Simulation summary

Within HSE06, an O vacancy near the interface of amorphous Hf0.5Zr0.5O2 on amorphous SiO2 (0.3 Å into the amorphous Hf0.5Zr0.5O2 from interface 1, at a site bonded to 1 Si + 1 Zr) (remark: one site in one model; a metastable level; this method missed its lab check) is found to have a transition level above valence band of amorphous Hf0.5Zr0.5O2 (+1/0) of 2.43 eV, a transition level below conduction band of amorphous Hf0.5Zr0.5O2 (+1/0) of 2.87 eV, a transition level above valence band of amorphous SiO2 (+1/0) of 3.21 eV and a transition level below conduction band of amorphous SiO2 (+1/0) of 4.26 eV.